HISS run on oxygen vacancy in amorphous InGaZnO₄ (cooling rate 270 K/ps), 168-atom model no. 3, E_F = E_CBM, chemical potential from ½O₂ (remark: a learned potential made the glass; not checked against measurements; corrected for the glass's own relaxation) finished: formation energy of the most stable site plus percolation barrier for migration, charge +2 = 4.63 eV
hybrid DFT (HSE06) run on alpha-quartz SiO2 (P3221), Ag on Si's site, charge -2, spin 1/2, about C2 symmetry, nucleus: O with 1 Si at 1.56 Å and 1 Ag at 1.99 Å, 1.99 Å from the atom with the most spin, mean of 2 alike (remark: the sign means little, as η is near 1) finished: ¹⁷O quadrupole coupling constant = -3.52 MHz, asymmetry of the EFG tensor = 0.90